Calculated properties

Zr5N6 (C2/m, monoclinic) was studied in r2SCAN+rVV10, where its elastic shear modulus equals 149 GPa and its elastic modulus equals 367 GPa.

ilmenite-type MnSnO3 (R-3) was studied in r2SCAN+U+rVV10, where its maximum magnetic moment on an individual atom equals 4.20 Bohr magnetons, its magnetisation μ0M equals 0.00 T and its energy change from FM to the most stable non-FM ordering equals -13 meV per magnetic atom.

The (100) surface of sanbornite (barium disilicate) was studied in r2SCAN+rVV10, where its ionisation energy I at the semilocal level equals 5.23 eV and its electron affinity (semilocal DFT) equals -0.21 eV.

HgBeS2 (I-42d, tetragonal) was studied in DD-r2SCANH with spin-orbit coupling, where its DD-r²SCANH Eg(min. direct) − Eg(fundamental) equals 0.00 eV.